First-principles data

HSE06 run on α-Al2O3, magnesium-on-aluminum substitution adjacent to a carbon-on-oxygen substitution, charge 0, spin 1/2, about C1 symmetry, nucleus: Mg with 5 O at 1.94 to 2.17 Å, part of the defect, 2.44 Å from the atom with the most spin finished: ²⁵Mg quadrupolar coupling constant CQ = 7.66 MHz, EFG asymmetry (Vxx − Vyy)/Vzz = 0.40, Voronoi spin population of the atom = 0.028 electrons, site-projected net spin of s character (PAW sphere) = 0.001 electrons, p-orbital spin population in the atom's PAW sphere = 0.003 electrons, integrated d spin density inside the atomic PAW sphere = 0.003 electrons
r²SCAN on HSE06 geometries run on B1 MgO, fluorine-on-oxygen substitution adjacent to a fluorine-on-oxygen substitution, charge +1, spin 1/2, about D2h symmetry, nucleus: Mg with 4 O at 2.02 to 2.09 Å, with the most spin, mean of 2 alike (remark: this charge is never the stable one) finished: ²⁵Mg quadrupolar coupling constant CQ = -5.18 MHz, Voronoi spin population of the atom = 0.142 electrons